DFT results

Compound  Symmetry  Method  V/N [Å³ per atom]
NbMgLa₂O₆  P2₁/c  r2SCAN meta-GGA  13
AuLa₄AsTe₂  P2/m  r²SCAN+rVV10  32